DFT results

| crystal | space group | case | theory | result |
|---|---|---|---|---|
| cubic AlInO3 | Pm-3m | - | PBE | density of electronic states g(E) within roughly 0.2 eV on either side of the Fermi level 0.267 states/eV per atom; arithmetic mean of the Voigt and Reuss shear moduli 81.54 GPa; Young's modulus (Voigt–Reuss–Hill average) 212.4 GPa; c11 265.6 GPa; c12 136.1 GPa; c44 95.11 GPa |
| rhombohedral Ag2Cu3 | R-3m | +3.38% shear strain between [1-100] and [0001] | LDA | density of electronic states g(E) within roughly 0.2 eV on either side of the Fermi level 0.289 states/eV per atom |